{"compound": "Cd₂SiGeN₄", "space_group": "P222₁", "system": "(2,2) superlattice", "method": "HSE", "ρ [g cm⁻³]": 6.399, "average distance from each atom to its closest neighbor [angstrom]": 1.906, "unit-cell parameter a [angstrom]": 4.853, "lattice parameter b [angstrom]": 8.422, "c [angstrom]": 4.846, "avg. distance from Si to its 4 NNs [angstrom]": 1.752}
{"compound": "3R-WSe₂", "method": "r²SCAN+rVV10", "ρ [g cm⁻³]": 9.133, "average distance from each atom to its closest neighbor [angstrom]": 2.530, "unit-cell parameter a [angstrom]": 3.302, "c [angstrom]": 19.74, "avg. distance from W to its 6 NNs [angstrom]": 2.531, "expt.": "WSe2 (P63/mmc): density 9.2 g/cm³"}